Computed values

At the HSE06 level, the CaRhZn (010) surface [Pnma] (13.1 Å thick) (remark: doubtful: it includes the strain energy of another functional's geometry) shows an E_surf of 0.96 J/m^2.
According to r2SCAN+D3(BJ)-ATM, the Ru3CuAl2 (10-10) surface [P-3m1] (3.6 Å thick) (remark: doubtful: it includes the strain energy of another functional's geometry) has an E_surf of 2.78 J/m^2.